Computed values

crystal & space group & theory & result \\
\hline
RbZnO & Immm & r2SCAN+rVV10 & theoretical energy band gap 1.20 eV \\
Sc$_4$AsSe$_2$S & P2/m, monoclinic & DFT-r2SCAN & principal component of the electric field gradient at the arsenic site 0.36 ×10²¹ V/m²; EFG asymmetry parameter η at the As site 0.15; magnitude of the As quadrupole coupling constant 2.71 MHz; highest ν$_{NQR}$(As) 1.36 MHz; principal component of the electric field gradient at the sulfur site -0.53 ×10²¹ V/m²; EFG asymmetry parameter η at the S site 0.44 \\
SrCa$_2$YAu$_4$ & R$\bar{3}$m, rhombohedral & DFT-r2SCAN & 4d orbital population per Y atom (occupied states) 2.4; occupied Y 4d band center relative to the Fermi level -2.45 eV; 5d orbital population per Au atom (occupied states) 9.8; occupied Au 5d band center relative to the Fermi level -4.80 eV \\
Co4AgGa5 & P4/mmm & DFT-r2SCAN & shear modulus 58.7 GPa; Young's modulus 156 GPa; ν 0.32; mass density 9.08 g/cm3; inverse volume compressibility 147 GPa; universal anisotropy 0.31 \\